DFT results

crystal & space group & system & theory & remark & result \\
\hline
Al4Te4BrClI2 & P1 & - & HSE06+D3(BJ) & - & hole eff. mass (directional harmonic avg.) 0.530 m_0; frequency of the highest optical mode at Γ in the computed cell 522.7 1/cm; ΔE_mix vs. Cm Al2Te2ClI and Cm Al2Te2BrI 0.344 meV atom⁻¹ \\
BaPdLiGa & R3m & - & DFT-PBEsol & - & bulk modulus 43 GPa \\
In5P4Sb & I-4 & - & DFT (r2SCAN) & without LO-TO splitting & highest optical phonon frequency at Γ 332 1/cm \\
TaTi2SiC4 & P3m1 & uniaxially strained by -2.4% along [0001] & HSEsol & - & DOS near EF (about ±0.2 eV) 0.187 states/eV per atom; strain energy 4.739 meV atom⁻¹; longitudinal stress in uniaxial tension (+) or compression (−) -4.900 GPa \\
Pb2FeWO6 & Fm-3m & on the lattice of Ba2FeWO6 & PBEsol+SOC & - & DOS near EF (about ±0.2 eV) 0.275 states/eV per atom; largest local spin magnetic moment μ_spin 3.697 μB; highest atom-resolved orbital moment mL in absolute value 0.105 μB \\
Nb4InGa & C2/m & - & DFT (r2SCAN) & - & bulk modulus 156 GPa \\
InAl3Sb4 & P-43m & - & DD-PBE0 & - & calculated min. direct gap 1.289 eV \\
Li2RaPbSe4 & I-42m & same cell size and shape as Li2RaGeSe4 & DFT-PBEsol & - & calculated min. direct gap 0.562 eV \\